Ni2SeS (space group P-6m2) by PET-OMat-S (machine-learned potential) => elastic constant C44 7.74 GPa, Poisson's ratio (Hill average) 0.434
SrHF (space group F-43m, cubic) by DFT (PBE) => volume 17 Å³/atom
CuHP2O6 (space group R32) by DFT (PBEsol) (remark: doubtful) => density of states within about 0.2 eV of the Fermi level 0.082 states/eV per atom
SnSiNSb (space group P3m1), at 4 GPa by rev-vdW-DF2 => volume 23 Å³/atom